Calculated properties

Task: estimate the r²SCAN result for tetragonal Ga$_4$ZnMn$_5$ in P4/mmm.
Answer: density 7.26 g/cm³, energy above competing phases 11 meV/atom, cohesive energy 3.09 eV/atom and states at Fermi level 0.48 per eV per atom

Task: estimate the r²SCAN result for Ti5N2 in C2/c.
Answer: density 4.83 g/cm³, energy above competing phases 30 meV/atom, cohesive energy 5.93 eV/atom and states at Fermi level 0.52 per eV per atom

Task: estimate the r²SCAN+rVV10 result for Tl2MnSnTe4 in I-42m.
Answer: density 7.03 g/cm³, energy above competing phases -13 meV/atom and cohesive energy 3.07 eV/atom

Task: estimate the r²SCAN+rVV10 result for monoclinic NbFeTe$_3$ in P2$_1$/m.
Answer: density 6.59 g/cm³, energy above competing phases 6 meV/atom and cohesive energy 4.21 eV/atom

Q: What does r²SCAN give for tetragonal Cu$_8$Rh in I4/mmm?
A: The density is 9.60 g/cm³, the energy above competing phases is 7 meV/atom, the cohesive energy is 4.06 eV/atom and the states at Fermi level is 0.39 per eV per atom.

Task: estimate the r²SCAN result for tetragonal GaCu$_2$LaGe in P4/nmm.
Answer: density 7.50 g/cm³, energy above competing phases -13 meV/atom, cohesive energy 4.26 eV/atom and states at Fermi level 0.40 per eV per atom

Task: estimate the r²SCAN result for tetragonal RuMgLaBaO$_6$ in I$\bar{4}$.
Answer: density 6.53 g/cm³, energy above competing phases 14 meV/atom and cohesive energy 5.76 eV/atom

Task: estimate the r²SCAN+rVV10 result for Tl2SnAs2S6 in P-3.
Answer: density 5.22 g/cm³, energy above competing phases -18 meV/atom and cohesive energy 3.36 eV/atom
As measured, Tl2SnAs2S6 (P-3) has a density of 5.24 g/cm³ (erniggliite, X-ray density).

Task: estimate the r²SCAN result for cubic RbB$_6$ in Pm$\bar{3}$m.
Answer: density 3.22 g/cm³, energy above competing phases -9 meV/atom, cohesive energy 5.42 eV/atom and states at Fermi level 0.19 per eV per atom

Task: estimate the r²SCAN result for tetragonal NiSbO$_4$ in I4$_1$md.
Answer: density 6.42 g/cm³, energy above competing phases 31 meV/atom, cohesive energy 4.39 eV/atom and states at Fermi level 0.06 per eV per atom

Q: What does r²SCAN give for MnVTe3 in P-31c?
A: The density is 6.20 g/cm³, the energy above competing phases is 69 meV/atom, the cohesive energy is 3.44 eV/atom and the states at Fermi level is 0.75 per eV per atom.

Task: estimate the r²SCAN result for Ni3Zn22 in C2/m.
Answer: density 7.89 g/cm³, energy above competing phases -1 meV/atom, cohesive energy 1.99 eV/atom and states at Fermi level 0.16 per eV per atom

Task: estimate the r²SCAN result for famatinite Cu$_3$SbS$_4$ in I$\bar{4}$2m.
Answer: density 4.73 g/cm³, energy above competing phases 15 meV/atom and cohesive energy 3.56 eV/atom
Measurements on it find a density of 4.52 g/cm³ (famatinite).

Task: estimate the rev-vdW-DF2 result for triclinic As$_2$Cl$_4$ in P$\bar{1}$.
Answer: density 2.83 g/cm³ and energy above competing phases 45 meV/atom

Q: What does r²SCAN give for orthorhombic AlNaO$_2$ in Pna2$_1$?
A: The density is 2.77 g/cm³, the energy above competing phases is -107 meV/atom and the cohesive energy is 5.40 eV/atom.
As measured, AlNaO2 (Pna21) has a density of 2.693 g/cm³ (β).

Task: estimate the r²SCAN result for tetragonal NbZr$_2$H$_6$ in I4/mmm.
Answer: density 5.96 g/cm³, energy above competing phases 1 meV/atom, cohesive energy 4.05 eV/atom and states at Fermi level 0.36 per eV per atom

Q: What does r²SCAN give for Ti5CuSb2 in I4/mcm?
A: The density is 6.53 g/cm³, the energy above competing phases is 17 meV/atom, the cohesive energy is 4.50 eV/atom and the states at Fermi level is 0.81 per eV per atom.

Task: estimate the PBEsol result for tetragonal Ga$_2$Ti$_6$C in P4/mmm.
Answer: density 5.49 g/cm³, energy above competing phases 40 meV/atom and states at Fermi level 1.01 per eV per atom

Task: estimate the r²SCAN result for tetragonal Al$_2$MgTe$_4$ in I$\bar{4}$.
Answer: density 4.24 g/cm³, energy above competing phases -12 meV/atom and cohesive energy 3.28 eV/atom

Task: estimate the r²SCAN result for orthorhombic PuAc$_2$O$_6$ in Pnnm.
Answer: density 7.31 g/cm³, energy above competing phases 57 meV/atom and cohesive energy 6.30 eV/atom

Q: What does r²SCAN give for orthorhombic Ti$_2$ScN$_3$ in Immm?
A: The density is 5.05 g/cm³, the energy above competing phases is 18 meV/atom, the cohesive energy is 6.63 eV/atom and the states at Fermi level is 0.34 per eV per atom.

Q: What does r²SCAN+rVV10 give for tetragonal GdOCl in P4/nmm?
A: The density is 6.73 g/cm³, the energy above competing phases is -174 meV/atom and the cohesive energy is 6.28 eV/atom.

Task: estimate the revTPSS result for O3-ScNaO$_2$ in R$\bar{3}$m.
Answer: density 3.51 g/cm³

Q: What does r²SCAN+rVV10 give for tetragonal NiLaAs$_2$ in I$\bar{4}$m2?
A: The density is 7.11 g/cm³, the energy above competing phases is 40 meV/atom, the cohesive energy is 4.86 eV/atom and the states at Fermi level is 0.40 per eV per atom.

Q: What does r²SCAN+U give for tetragonal CrGeO$_4$ in I4$_1$md?
A: The density is 5.56 g/cm³, the energy above competing phases is 23 meV/atom and the states at Fermi level is 0.04 per eV per atom.

Task: estimate the r²SCAN result for orthorhombic AlCd$_2$Ca in Cmcm.
Answer: density 5.22 g/cm³, energy above competing phases 12 meV/atom, cohesive energy 2.24 eV/atom and states at Fermi level 0.29 per eV per atom

Q: What does r²SCAN give for Ga3AlO6 in R-3?
A: The density is 5.90 g/cm³, the energy above competing phases is 21 meV/atom and the cohesive energy is 5.29 eV/atom.

Q: What does r²SCAN give for KNi4Sb12 in Im-3?
A: The density is 7.22 g/cm³, the energy above competing phases is 25 meV/atom, the cohesive energy is 3.11 eV/atom and the states at Fermi level is 0.67 per eV per atom.

Task: estimate the r²SCAN result for Mg4HgO5 in C2/m.
Answer: density 6.02 g/cm³, energy above competing phases 128 meV/atom and cohesive energy 4.48 eV/atom

Task: estimate the r²SCAN result for hexagonal InHf$_2$B in P6$_3$/mmc.
Answer: density 10.55 g/cm³, energy above competing phases 60 meV/atom, cohesive energy 5.84 eV/atom and states at Fermi level 0.48 per eV per atom

Q: What does r²SCAN give for cubic Ag$_3$SeO$_4$F in P$\bar{4}$3m?
A: The density is 6.08 g/cm³, the energy above competing phases is 18 meV/atom and the cohesive energy is 3.26 eV/atom.

Q: What does r²SCAN give for orthorhombic MoTiB$_2$ in Pmc2$_1$?
A: The density is 6.68 g/cm³, the energy above competing phases is 7 meV/atom, the cohesive energy is 6.53 eV/atom and the states at Fermi level is 0.16 per eV per atom.